Simulation summary

formula & system & method & remark & result \\
\hline
clean Si(111)-2×2 with adatoms & band of the rock of SiH2 bonded to Cl and Si (mixed with the motion of the slab's own bonds; one mode per cell) at the reacting site after the step SiH2Cl2(g) → SiH2Cl* + Cl* (at an adatom and the nearest rest atom (bare Si and bare Si)), A$_{cell}$ = 1.5 nm² & r2SCAN+rVV10 & the product may have lower forms & harmonic vibrational wavenumber ν̃ 485 cm⁻¹; harmonic band position after H → D exchange 409 cm⁻¹ \\
trimethylsilylated amorphous SiO$_{2}$ (2.1 OSiMe3 nm⁻², 2.1 OH nm⁻²) & band of the umbrella of CH3 bonded to Si (9 modes per cell), A$_{cell}$ = 1.5 nm² & DFT-PBEsol & such values missed their lab check in r2SCAN+rVV10; one small patch, and a learned potential made the glass & harmonic freq. (intensity-weighted avg.) 1212 cm⁻¹ \\